[DFT (r2SCAN)] 4H-SiC (space group P6₃mc) in which Mg replaces 2.78% of the Si atoms (1.3×10²¹ cm⁻³), periodic neutral impurity centers of 3m symmetry, pseudo-cubic site with a first shell of 4 C, pristine r2SCAN lattice vectors, non-SOC calculation (remark: not checked against measurements; another form is close in energy, and other methods may prefer it): net magnetic moment per dopant = 2 μ_B, local magnetic moment of Mg = 0.06 μ_B, magnetic moment on the atoms neighboring Mg = 0.73 μ_B
[DFT (r2SCAN)] 4H-SiC (P63mc) with Tl on 2.78% of the C sites (1.3×10²¹ cm⁻³), periodic array of neutral dopants, site beside 4 Si (hexagonal), at the undoped r2SCAN lattice, site symmetry 3m, no spin-orbit coupling (remark: not checked against measurements; another form is close in energy, and other methods may prefer it): net magnetic moment per dopant = 0.58 μ_B, local magnetic moment of Tl = 0.12 μ_B, magnetic moment on the atoms neighboring Tl = 0.11 μ_B
[DFT (r2SCAN)] Hf-substituted GaAs (F-43m, Ga-site dopant fraction 6.25%, dopant concentration 1.4×10²¹ cm⁻³), periodic charge-neutral doping, pristine r2SCAN lattice constants, SOC not included (remark: not checked against measurements): net magnetic moment per dopant = 0.98 μ_B, local magnetic moment of Hf = 0.42 μ_B, magnetic moment on the atoms neighboring Hf = -0.03 μ_B
[LAK on r²SCAN+rVV10 geometries] 2H-MoSe2 (P63/mmc) doped on the Se site to F/(F + Se) = 6.25% (2.0×10²¹ cm⁻³), 3D bulk layered phase, charge-neutral ordered dopants, undoped r2SCAN+rVV10 cell, dopant site with only a mirror plane (m), no spin-orbit (remark: not checked against measurements; another form is close in energy, and other methods may prefer it): net magnetic moment per dopant = 1 μ_B, local magnetic moment of F = 0.04 μ_B, magnetic moment on the atoms neighboring F = 1.07 μ_B
[DFT (r2SCAN)] SrTiO3 in the cubic Pm-3m structure with 12.5% of the Ti atoms replaced by Ta (2.1×10²¹ cm⁻³), periodic array of neutral dopants, at the undoped r2SCAN lattice, site symmetry m-3m (remark: not checked against measurements; forms that distort the whole host were lower; the moment in the relaxation may come from a coarse k-mesh): net magnetic moment per dopant = 0.88 μ_B